Simulation summary

[DFT (PBEsol)] YSc2InN4 [I4/mmm]: single-crystal elastic constant C33 = 339.8 GPa, single-crystal elastic constant C44 = 126.3 GPa
[r2SCAN meta-GGA] scheelite-type HfGeO₄: single-crystal elastic constant C33 = 342.0 GPa, single-crystal elastic constant C44 = 84.85 GPa